Simulation summary

InGaZnO4 in a low-density amorphous state at 5.53 g/cm³, In atom (bonded to 6 O; 3.83 Å from the defect) at an O vacancy (charge 0; the missing O was bonded to 2 In and 2 Zn; nearest metals In at 1.6 Å, In at 1.9 Å, Zn at 2.4 Å, Zn at 3.1 Å and Ga at 3.6 Å) by HSE06 on r²SCAN geometries (remark: such values missed their lab check, which had only other elements; a learned potential made the glass; the sign means little, as η is near 1) => ¹¹⁵In quadrupolar coupling constant C_Q 118 MHz